Computed values

transition-state theory on optB88-vdW//r²SCAN+rVV10 (no better than guessing on published processes) predicts that the initial uptake of MoO2Br2 with no inhibitor on clean Pt(111) surface versus an a-SiO₂ surface with 4.1 OH groups per nm² (gas-phase precursor at a pressure of 10 Pa) (remark: r2SCAN+rVV10 missed its lab check on sticking probabilities; first steps on ideal surfaces, not a film's selectivity; one patch of a glass that a learned potential made; the limits are for a further step that takes 1 s or no time; the slab has a lower form; this approach missed its lab check on selectivity) has a minimum log10 ratio of the uptake rate on Pt(111) to that on SiO₂ at 250 °C of 2.2, a minimum log10 ratio of the uptake rate on Pt(111) to that on SiO₂ at 400 °C of -0.4, a minimum log10 ratio of the uptake rate on Pt(111) to that on SiO₂ at 550 °C of -2.5, an upper bound on log10 of the uptake-rate ratio, Pt(111) to SiO₂, at 250 °C of 5.1, an upper bound on log10 of the uptake-rate ratio, Pt(111) to SiO₂, at 400 °C of 5.0 and an upper bound on log10 of the uptake-rate ratio, Pt(111) to SiO₂, at 550 °C of 4.4.